Calculated properties

Q: What does PBEsol, with the gap widened to HSE06's give for Ba2PCl [R-3m] (carriers: holes)?
A: The ion-clamped dielectric constant (E_g increased to the HSE06 value) is 4.9 and the ε_static (E_g widened to the HSE06 value) is 19.0.